DFT-r2SCAN predicts that HfSb2 (P4/nmm, #129) (+2.25% shear strain between [110] and [001]) (remark: without LO-TO splitting) has a highest-frequency Γ mode without LO–TO splitting of 198 cm-1.